Calculated properties

Crystal  System  Theory  Remark  Minimum segregation energy over all sites, relative to a substitutional site in bulk Mo (negative if bound) [eV]
Ge at the Σ13 (431)[-111] symmetric tilt grain boundary in bcc Mo  one solute atom per 1.01 nm²  DFT-PBEsol  the same calculation in r2SCAN missed its lab check  -0.64